{"formula": "LiFe(AsO4)(OH)", "sg": "P-1, #2", "xc": "r2SCAN+U", "electrons per atom (filled shells, As 4p)": 1.2, "band centre from the valence band top (filled shells, As 4p) [eV]": -4.71, "electrons per atom (filled shells, O 2p)": 5.1, "band centre from the valence band top (filled shells, O 2p) [eV]": -2.58}
{"formula": "Ca5MgAu6", "sg": "Immm, #71", "xc": "r2SCAN meta-GGA", "nearest neighbours (Mg–Au) [Å]": 2.89, "nearest neighbours (Ca–Au) [Å]": 3.03}